rev-vdW-DF2 run on AlF-covered Mo(111), 1.2 nm² cell (remark: not checked against measurements) finished: mean adsorption energy per adsorbate (negative if bound) (13.3 per nm²) = -2.86 eV
rev-vdW-DF2 run on overlayer of NO on Si-terminated Mo3Si(110), 1.35 nm² cell (remark: not checked against measurements; at best metastable in rev-vdW-DF2; a forced packing, past saturation; lies above a mixture of thinner and denser layers in rev-vdW-DF2; a structure isn't fully relaxed) finished: mean adsorption energy per adsorbate (negative if bound) (14.8 per nm²) = -1.52 eV
r2SCAN+rVV10//rev-vdW-DF2 run on adlayer of tmeda on Co/Si-terminated CoSi(100), 1.17 nm² cell, tmeda: tetramethylethylenediamine (remark: not checked against measurements; the slab's lower magnetic state isn't used) finished: mean adsorption energy per adsorbate (negative if bound) (0.9 per nm²) = -2.29 eV, mean adsorption energy per adsorbate (negative if bound) (1.7 per nm²) = -1.82 eV, mean adsorption energy per adsorbate (negative if bound) (2.6 per nm²) = -1.35 eV
rev-vdW-DF2 run on molecularly adsorbed 1,3-cyclohexadiene on Rh (211), 1.78 nm² cell, chd: 1,3-cyclohexadiene (remark: not checked against measurements) finished: mean adsorption energy per adsorbate (negative if bound) (0.6 per nm²) = -2.92 eV, mean adsorption energy per adsorbate (negative if bound) (1.1 per nm²) = -2.90 eV, mean adsorption energy per adsorbate (negative if bound) (1.7 per nm²) = -2.86 eV, mean adsorption energy per adsorbate (negative if bound) (2.2 per nm²) = -2.83 eV, mean adsorption energy per adsorbate (negative if bound) (3.4 per nm²) = -1.90 eV
optB88-vdW//rev-vdW-DF2 run on N(CH3)3-covered Pt(111), 1.29 nm² cell finished: mean adsorption energy per adsorbate (negative if bound) (0.8 per nm²) = -1.48 eV, mean adsorption energy per adsorbate (negative if bound) (1.6 per nm²) = -1.34 eV, mean adsorption energy per adsorbate (negative if bound) (2.3 per nm²) = -1.23 eV, mean adsorption energy per adsorbate (negative if bound) (3.1 per nm²) = -1.06 eV
RPBE//rev-vdW-DF2 run on PF3(ads) on δ-Ni2Si(100), Ni termination, axes chosen so that b < a < c, 1.05 nm² cell (remark: not checked against measurements) finished: mean adsorption energy per adsorbate (negative if bound) (1.0 per nm²) = -1.16 eV, mean adsorption energy per adsorbate (negative if bound) (1.9 per nm²) = -1.11 eV, mean adsorption energy per adsorbate (negative if bound) (2.9 per nm²) = -1.07 eV, mean adsorption energy per adsorbate (negative if bound) (3.8 per nm²) = -0.99 eV, mean adsorption energy per adsorbate (negative if bound) (4.8 per nm²) = -0.74 eV, mean adsorption energy per adsorbate (negative if bound) (5.7 per nm²) = -0.51 eV
RPBE//rev-vdW-DF2 run on overlayer of CH3 on Si-terminated NbSi2(10-12), 1.53 nm² cell (remark: not checked against measurements; the surface itself rearranges; may be far too high, as forms that rebuild the surface were set aside) finished: mean adsorption energy per adsorbate (negative if bound) (9.8 per nm²) = -1.43 eV
RPBE//rev-vdW-DF2 run on an adlayer of CH3 on Al/Rh-terminated RhAl(110), 1.01 nm² cell (remark: not checked against measurements; the surface itself rearranges; a forced packing, past saturation; may be far too high, as forms that rebuild the surface were set aside) finished: mean adsorption energy per adsorbate (negative if bound) (12.9 per nm²) = -0.29 eV
r2SCAN+rVV10//rev-vdW-DF2 run on NO-covered Ni(111), 0.85 nm² cell (remark: not checked against measurements; a forced packing, past saturation; its magnetic state may differ from rev-vdW-DF2's) finished: mean adsorption energy per adsorbate (negative if bound) (16.5 per nm²) = -1.85 eV
optB88-vdW//rev-vdW-DF2 run on NO adsorbed on Si-terminated tetragonal MoSi2(112), 1.24 nm² cell (remark: not checked against measurements) finished: mean adsorption energy per adsorbate (negative if bound) (0.8 per nm²) = -2.59 eV
RPBE//rev-vdW-DF2 run on an adlayer of CH3 on Si-terminated CoSi2(111), 1.12 nm² cell (remark: not checked against measurements; the surface itself rearranges; lies above a mixture of thinner and denser layers in rev-vdW-DF2; the thin slab's top layer has slid) finished: mean adsorption energy per adsorbate (negative if bound) (5.4 per nm²) = -1.91 eV
rev-vdW-DF2 run on an adlayer of NO on Al/Sc-terminated Al3Sc(111), 1.16 nm² cell (remark: not checked against measurements) finished: mean adsorption energy per adsorbate (negative if bound) (0.9 per nm²) = -3.22 eV, mean adsorption energy per adsorbate (negative if bound) (3.4 per nm²) = -3.27 eV
r2SCAN+rVV10//rev-vdW-DF2 run on PF3-covered Al/Co-terminated CoAl(110), 0.91 nm² cell (remark: not checked against measurements; the energy of spin polarization is rev-vdW-DF2's; the slab's lower magnetic state isn't used) finished: mean adsorption energy per adsorbate (negative if bound) (5.5 per nm²) = -2.11 eV
r2SCAN+rVV10//rev-vdW-DF2 run on an adlayer of AlCl on Al-terminated Al3Ta(110), 1.4 nm² cell (remark: not checked against measurements) finished: mean adsorption energy per adsorbate (negative if bound) (4.3 per nm²) = -2.36 eV, mean adsorption energy per adsorbate (negative if bound) (5.7 per nm²) = -2.37 eV, mean adsorption energy per adsorbate (negative if bound) (8.6 per nm²) = -2.35 eV, mean adsorption energy per adsorbate (negative if bound) (10.0 per nm²) = -2.22 eV, mean adsorption energy per adsorbate (negative if bound) (12.9 per nm²) = -1.81 eV
RPBE//rev-vdW-DF2 run on CH3-covered Hf/N-terminated HfN(100), 1.03 nm² cell (remark: not checked against measurements) finished: mean adsorption energy per adsorbate (negative if bound) (9.7 per nm²) = -1.51 eV, mean adsorption energy per adsorbate (negative if bound) (10.7 per nm²) = -1.25 eV
optB88-vdW//rev-vdW-DF2 run on CH3 adlayer on Si-terminated MnP-type RhSi(011) (b < a < c), 1.58 nm² cell (remark: not checked against measurements; a forced packing, past saturation) finished: mean adsorption energy per adsorbate (negative if bound) (11.4 per nm²) = -1.67 eV
RPBE//rev-vdW-DF2 run on CO-covered Co(0001), 0.85 nm² cell (remark: not checked against measurements; the surface itself rearranges; a forced packing, past saturation) finished: mean adsorption energy per adsorbate (negative if bound) (16.5 per nm²) = -0.28 eV
RPBE//rev-vdW-DF2 run on an adlayer of AlF on Ir(111), 1.03 nm² cell (remark: not checked against measurements) finished: mean adsorption energy per adsorbate (negative if bound) (1.0 per nm²) = -3.01 eV, mean adsorption energy per adsorbate (negative if bound) (3.9 per nm²) = -3.17 eV, mean adsorption energy per adsorbate (negative if bound) (7.8 per nm²) = -3.12 eV, mean adsorption energy per adsorbate (negative if bound) (11.6 per nm²) = -2.92 eV, mean adsorption energy per adsorbate (negative if bound) (12.6 per nm²) = -2.75 eV, mean adsorption energy per adsorbate (negative if bound) (13.6 per nm²) = -2.64 eV
rev-vdW-DF2 run on an adlayer of NO on Ni/Si-terminated NiSi(111), 1.16 nm² cell (remark: not checked against measurements) finished: mean adsorption energy per adsorbate (negative if bound) (0.9 per nm²) = -2.82 eV
rev-vdW-DF2 run on AlCl-covered Cu(111), 0.9 nm² cell (remark: not checked against measurements; the surface itself rearranges; at best metastable in rev-vdW-DF2) finished: mean adsorption energy per adsorbate (negative if bound) (13.3 per nm²) = -1.71 eV
r2SCAN+rVV10//rev-vdW-DF2 run on adlayer of cod on Si-terminated IrSi(011) (axes b < a < c), 1.57 nm² cell, cod: 1,5-cyclooctadiene (remark: not checked against measurements; at best metastable in rev-vdW-DF2; a forced packing, past saturation) finished: mean adsorption energy per adsorbate (negative if bound) (5.1 per nm²) = 1.29 eV
RPBE//rev-vdW-DF2 run on NO-covered Al/Ni-terminated NiAl(110), 0.94 nm² cell (remark: not checked against measurements; the surface itself rearranges; lies above a mixture of thinner and denser layers in rev-vdW-DF2) finished: mean adsorption energy per adsorbate (negative if bound) (10.7 per nm²) = -0.75 eV
RPBE//rev-vdW-DF2 run on molecularly adsorbed 1,3-cyclohexadiene on Ru (0001), 1.02 nm² cell, chd: 1,3-cyclohexadiene (remark: not checked against measurements; a forced packing, past saturation) finished: mean adsorption energy per adsorbate (negative if bound) (3.9 per nm²) = 0.54 eV, mean adsorption energy per adsorbate (negative if bound) (4.9 per nm²) = 1.55 eV
optB88-vdW//rev-vdW-DF2 run on layer of NO adsorbed on the silicon-terminated (210) face of TiSi (indexed with b < c < a), 0.97 nm² cell (remark: not checked against measurements; at best metastable in rev-vdW-DF2) finished: mean adsorption energy per adsorbate (negative if bound) (5.1 per nm²) = -2.98 eV, mean adsorption energy per adsorbate (negative if bound) (6.2 per nm²) = -2.81 eV
optB88-vdW//rev-vdW-DF2 run on overlayer of PF3 on Si-terminated NiSi2(111), 1.15 nm² cell (remark: not checked against measurements) finished: mean adsorption energy per adsorbate (negative if bound) (1.7 per nm²) = -0.08 eV, mean adsorption energy per adsorbate (negative if bound) (2.6 per nm²) = -0.12 eV
r2SCAN+rVV10//rev-vdW-DF2 run on adsorbed PF3 on Si-terminated PtSi(011), with lattice axes ordered b < a < c, 1.58 nm² cell (remark: not checked against measurements) finished: mean adsorption energy per adsorbate (negative if bound) (0.6 per nm²) = -0.71 eV, mean adsorption energy per adsorbate (negative if bound) (5.1 per nm²) = -0.87 eV
r2SCAN+rVV10//rev-vdW-DF2 run on CH3-covered N-terminated ε-TaN(10-11) surface, 1.12 nm² cell (remark: not checked against measurements; a forced packing, past saturation) finished: mean adsorption energy per adsorbate (negative if bound) (11.6 per nm²) = -1.78 eV, mean adsorption energy per adsorbate (negative if bound) (12.5 per nm²) = -1.55 eV, mean adsorption energy per adsorbate (negative if bound) (13.4 per nm²) = -1.26 eV
r2SCAN+rVV10//rev-vdW-DF2 run on C6H6 adlayer on the Mo/N-terminated β-Mo2N(001) surface, 1.62 nm² cell (remark: not checked against measurements; at best metastable in rev-vdW-DF2; a forced packing, past saturation) finished: mean adsorption energy per adsorbate (negative if bound) (3.1 per nm²) = -1.62 eV, mean adsorption energy per adsorbate (negative if bound) (3.7 per nm²) = -0.48 eV
rev-vdW-DF2 run on surface-bound CH3 layer on (010)-oriented ScSi with scandium–silicon termination (unit cell with c < a < b), 1.16 nm² cell (remark: not checked against measurements; the surface itself rearranges; at best metastable in rev-vdW-DF2; the program warned about an electronic state) finished: mean adsorption energy per adsorbate (negative if bound) (12.0 per nm²) = -1.42 eV
r2SCAN+rVV10//rev-vdW-DF2 run on CH3 overlayer on the Al-terminated (110) face of γ-TiAl, 1.37 nm² cell (remark: not checked against measurements; the surface itself rearranges; the slab's lower magnetic state isn't used) finished: mean adsorption energy per adsorbate (negative if bound) (2.9 per nm²) = -1.86 eV, mean adsorption energy per adsorbate (negative if bound) (5.8 per nm²) = -1.85 eV, mean adsorption energy per adsorbate (negative if bound) (7.3 per nm²) = -1.81 eV, mean adsorption energy per adsorbate (negative if bound) (10.2 per nm²) = -1.77 eV
r2SCAN+rVV10//rev-vdW-DF2 run on CH3* adlayer on C49-TiSi2(021) (Si termination, a < c < b), 1.36 nm² cell (remark: not checked against measurements) finished: mean adsorption energy per adsorbate (negative if bound) (0.7 per nm²) = -2.68 eV, mean adsorption energy per adsorbate (negative if bound) (3.7 per nm²) = -2.50 eV, mean adsorption energy per adsorbate (negative if bound) (5.2 per nm²) = -2.44 eV, mean adsorption energy per adsorbate (negative if bound) (7.4 per nm²) = -2.33 eV, mean adsorption energy per adsorbate (negative if bound) (8.8 per nm²) = -2.17 eV
RPBE//rev-vdW-DF2 run on CO-covered N/Ti-terminated TiN(100), 1.07 nm² cell (remark: not checked against measurements; at best metastable in rev-vdW-DF2; a forced packing, past saturation) finished: mean adsorption energy per adsorbate (negative if bound) (15.8 per nm²) = 0.64 eV